Formula  Method  Heat of formation [eV per atom]
Heusler ScNi$_{2}$Al  DFT-PBEsol  -0.64